First-principles data

## non-crystalline SiC hydrogenated to 42 at.% H (cell formula Si40C44H60), reaction Si-CH3 + HF → Si-F + CH4 of one molecule with one Si-CH3 bond, at one typical 1.86 Å bond of the attacked SiC4 unit, leaving-group C attached to 3 H and 1 Si, its other bonds at 107°, 113° and 114° to this one
PBE0-D3(BJ) on r2SCAN+rVV10 geometries results
remark: not checked against measurements; the glass is a bond-switching model
reactant complex energy with respect to the isolated molecule and the empty glass: -0.02 eV

## amorphous HfO2 with 6.7 OH per nm², HfCl4 adsorbed on a full inhibitor layer of butanethiol (bound by BuSH + OH* → C4H9S* + H2O; 3.3 per nm²), 1.19 nm² cell
HSE06-D3(BJ)//r2SCAN+rVV10 results
remark: not checked against measurements; includes a rearrangement of the surface; one patch of a glass that a learned potential made
adsorption energy for molecular (undissociated) adsorption, negative if favourable: -1.68 eV